Simulation summary

Within DFT (r2SCAN), Ru in an interstitial position (Ru(i)) in corundum (aluminum oxide) (spin state with total moment 1 μB for defect charge -1 and 0 μB for defect charge -2) (remark: one charge is never the lowest (negative U)) is found to have a ΔQ (-1/-2) of 3.59 amu^½ Å and a maximum ionic displacement between the -1 and -2 charge states of 0.32 Å. Within DFT (r2SCAN), one impact of a neutral 15 eV He atom on bare W(100) (incident along the normal, on a line that passes 0.53 Å from W at the top and 1.73 Å from W 1.5 Å below the top, slab at 0 K, at the moment of the greatest force on the projectile) (remark: not checked against measurements; one trajectory, not a mean) is found to have a potential energy with respect to the substrate at rest and the projectile at infinite separation of 12.10 eV. Within PBE0-D3(BJ)//ωB97X-D3(BJ), the gas-phase dissociative electron attachment e⁻ + BH(OH) → B(OH) + H⁻ (remark: not checked against measurements) is found to have a thermochemical onset at 0 K of 1.92 eV. a neutral S atom interacting with a neutral W atom in vacuum (lowest state found, E(AB) − E(A) − E(B)) was studied in scalar-relativistic ωB97M-V (remark: not checked against measurements), where its interatomic potential at 0.6 Å equals 892.6 eV, its interatomic potential at 0.7 Å equals 527.1 eV and its interatomic potential at 0.8 Å equals 323.4 eV. SiHCl3 on F-terminated wurtzite ZnO(10-10), 11.9 F per nm² (coverage 0.75 per nm², reacted: split into SiHCl2 (on O) and Cl (on Zn), 1 Si-Cl bond opened) was studied in rev-vdW-DF2//r2SCAN+rVV10 (remark: not checked against measurements; the surface is metastable, as it has a lower form; other products may be lower), where its reaction energy for chemisorption from the gas, with reaction at the surface (negative = exothermic) equals -1.40 eV. Substitutional Zr on the Pb site (Zr(Pb)) in tetragonal PTO (space group P4mm) was studied in DFT (r2SCAN), where its distance between Zr and its nearest neighbor O in the +2 charge state equals 2.17 Å, its Zr displacement from the ideal lattice site, charge state +2 equals 0.29 Å, its distance between Zr and its nearest neighbor O in the +1 charge state equals 2.18 Å and its Zr displacement from the ideal lattice site, charge state +1 equals 0.27 Å. Within LAK with a full core hole on r2SCAN geometries, an O atom (of a hydroxyl; neighbours Zn at 2.00 Å (which has 4 O), In at 2.17 Å (5 O); H at 0.970 Å; 0.97 Å from the defect) at interstitial H (charge +1; as a hydroxyl; nearest metals Zn at 2.4 Å, Ga at 2.5 Å, In at 2.8 Å, In at 2.9 Å and Zn at 2.9 Å) in amorphous InGaZnO4 (spectral broadening 1 eV, measured ZnO peak used as the energy calibration standard) (remark: not checked against measurements; a learned potential made the glass; includes a lasting rearrangement of the glass) is found to have a maximum cross-section σ_max of the 1st of 2 O K-edge absorption peaks of 1.28 Mb and an oxygen K-edge photoabsorption cross section at peak 2 of 2 of 0.48 Mb. a substitutional B–Sc pair on Al sites at the 180° (21-30) domain wall of wurtzite AlN (IDB* model, kink interval 2½ cells, step mechanism: kink motion, charge: 0, sites: (0.333, 0.667, 0) and (-0.667, -0.333, 0) in nonpolar parent cell coordinates, wall area per defect: 82 Å²) was studied in r2SCAN+rVV10, where its distance from Sc to its nearest bonded neighbour in the preferred domain equals 2.03 Å and its Bader atomic charge of Sc in the domain where it is most stable equals 1.88 e. an isolated pair of neutral P and Zn atoms (lowest electronic state found, relative to the separate atoms) was studied in scalar-relativistic ωB97M-V (remark: not checked against measurements), where its interatomic potential at 0.2 Å equals 8564.0 eV, its interatomic potential at 0.25 Å equals 5359.0 eV, its interatomic potential at 0.3 Å equals 3498.2 eV, its interatomic potential at 0.35 Å equals 2351.6 eV, its interatomic potential at 0.4 Å equals 1635.4 eV and its interatomic potential at 0.45 Å equals 1178.6 eV. Within optB88-vdW//rev-vdW-DF2, SiH2F2(ads) → SiH2F(ads) + F(ads) on Si-terminated Mo3Si(110) (remark: not checked against measurements) is found to have a ΔrE for separately adsorbed species of 0.43 eV. Within ωB97M-V//ωB97X-D3(BJ), the gas-phase electron–POI2 collision process yielding the PI2⁺ fragment ion, a neutral O atom and 2 free electrons (remark: not checked against measurements) is found to have a thermochemical onset at 0 K of 12.97 eV. Within r2SCAN-D4/SMD//B3LYP-D4 with no outer waters, the aqueous-phase ligand exchange between [BiCl3(H2O)3] and Cl⁻ yielding [BiCl4(H2O)2]⁻ + H2O (remark: the same calculation in ωB97M-V/SMD missed its lab check; the method's mean absolute error on like measurements is 8.8 log units) is found to have a log K for binding at 25 °C of 8.0.